Calculated properties

formula & symmetry & system & theory & remark & ionisation energy [eV] \\
\hline
orthorhombic Li₂ZrO₃(010) & Cmmm & 19.0 Å thick & HSE12s & - & 7.22 \\
orthorhombic ordered Ge₀.₅Si₀.₅O₂(010) & Cmmm & 6.1 Å thick & r²SCAN+D3(BJ)-ATM & - & 8.33 \\
trirutile ZnTa₂O₆(001) & - & 13.7 Å thick & DFT (PBEsol) & - & 7.26 \\
hexagonal PbSe(101̄0) & P6₃/mmc & 14.6 Å thick & r²SCAN+rVV10 & - & 4.71 \\
tetragonal IrNiO₄(110) & I4₁md & 8.8 Å thick & HSE06 hybrid DFT & doubtful & 7.15 \\
CaHe2ZrF6 & Fm-3m & (110) surface, 12.1 Å film & HSE06 hybrid DFT & - & 10.29 \\
hexagonal Ba₂AuCuAs₂(112̄0) & P6̄m2 & 8.8 Å thick & r2SCAN meta-GGA & - & 3.33 \\
Rb2ZrCl2I4 & C2/m & (001) surface, 6.4 Å film & r2SCAN meta-GGA & - & 6.16 \\